Computed values

Formula & Case & Method & Remark & Result \\
\hline
low-density a-InGaZnO$_4$ (ρ = 5.53 g/cm³) & In atom (bonded to 6 O; to 5 O without the defect; 2.69 Å from the defect) at interstitial H (charge +1; as a hydroxyl; nearest metals Zn at 2.6 Å, In at 2.7 Å, In at 2.8 Å, Ga at 3.2 Å and Ga at 3.2 Å) & LAK on r2SCAN geometries & such values missed their lab check, which had only other elements; a learned potential made the glass; includes a lasting rearrangement of the glass & ¹¹⁵In quadrupole coupling C_Q (eQV_zz/h) -326 MHz \\
a-InZnO (In:Zn = 1:2) & In atom (bonded to 5 O; 3.88 Å from the defect) at an O vacancy (charge +2; the missing O was bonded to 3 In and 1 Zn; nearest metals In at 2.3 Å, Zn at 2.5 Å, In at 2.7 Å, In at 3.2 Å and In at 3.3 Å) & HSE06 on r2SCAN geometries & such values missed their lab check, which had only other elements; a learned potential made the glass & ¹¹⁵In quadrupole coupling C_Q (eQV_zz/h) 181 MHz \\
amorphous In2O3 & In atom (neighbours O at 2.03, 2.12, 2.26 and 2.27 Å; H at 1.74 Å; nearest metal In at 3.15 Å; 1.74 Å from the defect) at an O vacancy holding two H (charge 0; as two H on metals; the missing O was bonded to 4 In; nearest metals In at 2.1 Å, In at 2.4 Å, In at 2.7 Å, In at 2.8 Å and In at 3.5 Å) & HSE06 on r2SCAN geometries & such values missed their lab check, which had only other elements; a learned potential made the glass; includes a lasting rearrangement of the glass & ¹¹⁵In quadrupole coupling C_Q (eQV_zz/h) -489 MHz; electric field gradient asymmetry parameter 0.37 \\
a-InZnO (In:Zn = 1:1) & In atom (bonded to 6 O; 3.64 Å from the defect) at interstitial H (charge -1; as a hydroxyl; nearest metals Zn at 2.0 Å, In at 2.4 Å, In at 2.7 Å, In at 2.7 Å and In at 3.0 Å) & LAK on r2SCAN geometries & such values missed their lab check, which had only other elements; a learned potential made the glass; metals trap two of the electrons, and in HSE06 such forms are almost never as stable as charge +1 & ¹¹⁵In quadrupole coupling C_Q (eQV_zz/h) -122 MHz \\
amorphous In-Ga-Zn oxide (In:Ga:Zn = 4:1:1) & In atom (bonded to 6 O at 2.07 to 2.50 Å), defect-free, quenched sample 2 & LAK on r2SCAN geometries & such values missed their lab check, which had only other elements; a learned potential made the glass & ¹¹⁵In quadrupole coupling C_Q (eQV_zz/h) 181 MHz \\
amorphous In-Ga-Zn oxide (In:Ga:Zn = 3:1:1) & In atom (bonded to 6 O; 3.13 Å from the defect) at an O vacancy holding two H (charge +2; as one H on metal and a hydroxyl; the missing O was bonded to 1 In and 3 Zn; nearest metals In at 2.0 Å, Zn at 2.1 Å, Zn at 2.3 Å, Zn at 2.8 Å and Zn at 3.1 Å) & HSE06 on r2SCAN geometries & such values missed their lab check, which had only other elements; a learned potential made the glass & ¹¹⁵In quadrupole coupling C_Q (eQV_zz/h) 252 MHz \\
amorphous multicomponent oxide with In, Ga and Zn cations in a mole ratio of 10:1:1 & In atom (bonded to 6 O; 3.71 Å from the defect) at interstitial H (charge -1; as H on metal; nearest metals In at 1.8 Å, In at 2.0 Å, Ga at 3.2 Å, In at 3.3 Å and Zn at 3.5 Å) & HSE06 on r2SCAN geometries & such values missed their lab check, which had only other elements; a learned potential made the glass; usually not the lowest form at this charge; the sign means little, as η is near 1 & ¹¹⁵In quadrupole coupling C_Q (eQV_zz/h) 247 MHz \\
amorphous multicomponent oxide with In, Ga and Zn cations in a mole ratio of 3:1:2 & In atom (bonded to 5 O; 3.75 Å from the defect) at interstitial H (charge -1; as a hydroxyl; nearest metals Zn at 2.4 Å, Zn at 2.4 Å, Zn at 2.6 Å, In at 2.6 Å and In at 2.7 Å) & r²SCAN & such values missed their lab check, which had only other elements; a learned potential made the glass; it may ionize in a larger cell; metals trap two of the electrons, and in HSE06 such forms are almost never as stable as charge +1 & ¹¹⁵In quadrupole coupling C_Q (eQV_zz/h) -314 MHz; electric field gradient asymmetry parameter 0.52 \\
amorphous In-Ga-Zn oxide (In:Ga:Zn = 3:2:1) & In atom (bonded to 6 O at 2.08 to 2.46 Å), defect-free, quenched sample 1 & LAK on r2SCAN geometries & such values missed their lab check, which had only other elements; a learned potential made the glass & ¹¹⁵In quadrupole coupling C_Q (eQV_zz/h) 256 MHz \\
amorphous multicomponent oxide with In, Ga and Zn cations in a mole ratio of 2:2:1 & In atom (bonded to 6 O; 2.86 Å from the defect) at interstitial H (charge +1; as a hydroxyl; nearest metals Ga at 2.4 Å, Zn at 2.5 Å, Ga at 2.5 Å, Ga at 2.8 Å and In at 2.9 Å) & r²SCAN & such values missed their lab check, which had only other elements; a learned potential made the glass; includes a lasting rearrangement of the glass & ¹¹⁵In quadrupole coupling C_Q (eQV_zz/h) 217 MHz; electric field gradient asymmetry parameter 0.38 \\
amorphous In-Ga-Zn oxide (In:Ga:Zn = 5:1:6) & In atom (bonded to 5 O; 3.53 Å from the defect) at an O vacancy holding one H (charge -1; as H on metal; the missing O was bonded to 2 In and 2 Zn; nearest metals Zn at 1.8 Å, In at 2.0 Å, Zn at 2.3 Å, In at 2.7 Å and In at 3.7 Å) & LAK on r2SCAN geometries & such values missed their lab check, which had only other elements; a learned potential made the glass; it may ionize in a larger cell; metals trap two of the electrons, and in HSE06 such forms are almost never as stable as charge +1 & ¹¹⁵In quadrupole coupling C_Q (eQV_zz/h) 217 MHz \\
amorphous In-Zn oxide (In:Zn = 1:3) & In atom (with a share of the trapped electrons; neighbours O at 2.09, 2.22, 2.25 and 2.47 Å; nearest metal Zn at 2.91 Å; 3.88 Å from the defect) at an O vacancy holding one H (charge -1; as H on metal; the missing O was bonded to 1 In and 3 Zn; nearest metals Zn at 2.0 Å, Zn at 2.1 Å, Zn at 2.4 Å, In at 2.5 Å and Zn at 3.1 Å) & r²SCAN & such values missed their lab check, which had only other elements; a learned potential made the glass; it may ionize in a larger cell; metals trap two of the electrons, and in HSE06 such forms are almost never as stable as charge +1; includes a lasting rearrangement of the glass & ¹¹⁵In quadrupole coupling C_Q (eQV_zz/h) -250 MHz; electric field gradient asymmetry parameter 0.76 \\
amorphous multicomponent oxide with In, Ga and Zn cations in a mole ratio of 2:1:2 & In atom (bonded to 5 O at 2.02 to 2.27 Å), undefected host, quenched structure no. 3 & LAK on r2SCAN geometries & such values missed their lab check, which had only other elements; a learned potential made the glass; the sign means little, as η is near 1 & ¹¹⁵In quadrupole coupling C_Q (eQV_zz/h) -198 MHz \\
a-InGaO (In:Ga = 1:5) & In atom (bonded to 6 O at 2.07 to 2.28 Å), undefected host, quenched structure no. 1 & LAK on r2SCAN geometries & such values missed their lab check, which had only other elements; a learned potential made the glass & ¹¹⁵In quadrupole coupling C_Q (eQV_zz/h) -212 MHz \\
a-InZnO (In:Zn = 2:1) & In atom (bonded to 4 O and 1 H; to 5 O without the defect; 2.22 Å from the defect) at an O vacancy holding two H (charge 0; as two H on metals; the missing O was bonded to 4 In; nearest metals In at 2.1 Å, In at 2.2 Å, In at 2.7 Å, In at 3.0 Å and In at 3.5 Å) & r²SCAN & such values missed their lab check, which had only other elements; a learned potential made the glass; the structure isn't a minimum in HSE06 & ¹¹⁵In quadrupole coupling C_Q (eQV_zz/h) 186 MHz; electric field gradient asymmetry parameter 0.58 \\
a-InGaO (In:Ga = 3:1) & In atom (bonded to 5 O at 2.06 to 2.24 Å), undefected host, quenched structure no. 2 & LAK on r2SCAN geometries & such values missed their lab check, which had only other elements; a learned potential made the glass & ¹¹⁵In quadrupole coupling C_Q (eQV_zz/h) -144 MHz \\
amorphous multicomponent oxide with In, Ga and Zn cations in a mole ratio of 1:1:2 & In atom (bonded to 5 O at 2.08 to 2.31 Å), undefected host, quenched structure no. 4 & LAK on r2SCAN geometries & such values missed their lab check, which had only other elements; a learned potential made the glass & ¹¹⁵In quadrupole coupling C_Q (eQV_zz/h) 177 MHz \\
amorphous multicomponent oxide with In, Ga and Zn cations in a mole ratio of 5:1:3 & In atom (bonded to 5 O and 1 H; to 6 O without the defect; 2.30 Å from the defect) at an O vacancy holding one H (charge +1; as H on metal; the missing O was bonded to 2 In, 1 Ga and 1 Zn; nearest metals Ga at 2.0 Å, In at 2.3 Å, In at 2.5 Å, Zn at 2.5 Å and In at 3.4 Å) & HSE06 on r2SCAN geometries & such values missed their lab check, which had only other elements; a learned potential made the glass; the sign means little, as η is near 1 & ¹¹⁵In quadrupole coupling C_Q (eQV_zz/h) -214 MHz \\
amorphous In-Ga-Zn oxide (In:Ga:Zn = 2:1:3) & In atom (bonded to 5 O at 2.05 to 2.35 Å) (the lower in coupling of 2 such), defect-free, quenched sample 2 & LAK on r2SCAN geometries & such values missed their lab check, which had only other elements; a learned potential made the glass; the sign means little, as η is near 1 & ¹¹⁵In quadrupole coupling C_Q (eQV_zz/h) -299 MHz \\
amorphous multicomponent oxide with In, Ga and Zn cations in a mole ratio of 4:2:3 & In atom (bonded to 5 O; 2.57 Å from the defect) at interstitial H (charge +1; as a hydroxyl; nearest metals In at 2.6 Å, In at 2.7 Å, Zn at 2.9 Å, In at 3.2 Å and In at 3.3 Å) & r²SCAN & such values missed their lab check, which had only other elements; a learned potential made the glass & ¹¹⁵In quadrupole coupling C_Q (eQV_zz/h) 93 MHz; electric field gradient asymmetry parameter 0.50 \\
amorphous In-Ga oxide (In:Ga = 1:2) & In atom (bonded to 5 O; 3.16 Å from the defect) at an O vacancy holding one H (charge +1; as H on metal; the missing O was bonded to 1 In and 2 Ga; nearest metals Ga at 1.9 Å, Ga at 2.0 Å, In at 2.3 Å, In at 3.3 Å and Ga at 3.5 Å) & LAK on r2SCAN geometries & such values missed their lab check, which had only other elements; a learned potential made the glass & ¹¹⁵In quadrupole coupling C_Q (eQV_zz/h) -197 MHz \\
a-InGaO (In:Ga = 2:1) & In atom (with a share of the trapped electrons; neighbours O at 2.19, 2.25, 2.27, 2.31 and 2.34 Å; nearest metal In at 2.97 Å; 4.12 Å from the defect) at interstitial H (charge -1; as a hydroxyl; nearest metals In at 2.4 Å, In at 2.6 Å, In at 2.7 Å, In at 2.8 Å and Ga at 3.1 Å) & r²SCAN & such values missed their lab check, which had only other elements; a learned potential made the glass; metals trap two of the electrons, and in HSE06 such forms are almost never as stable as charge +1; the sign means little, as η is near 1 & ¹¹⁵In quadrupole coupling C_Q (eQV_zz/h) 155 MHz; electric field gradient asymmetry parameter 0.78 \\
amorphous multicomponent oxide with In, Ga and Zn cations in a mole ratio of 2:1:1 & In atom (bonded to 6 O; 3.39 Å from the defect) at interstitial H (charge -1; as H on metal; nearest metals In at 1.8 Å, In at 1.9 Å, Ga at 2.8 Å, In at 3.4 Å and Ga at 3.5 Å) & HSE06 on r2SCAN geometries & such values missed their lab check, which had only other elements; a learned potential made the glass; usually not the lowest form at this charge & ¹¹⁵In quadrupole coupling C_Q (eQV_zz/h) 231 MHz \\